* Pa2O2Se (P-3m1, trigonal): r2SCAN number of electrons in occupied 4p states per Se atom 4.2, occupied Se 4p band center relative to the Fermi level -4.85 eV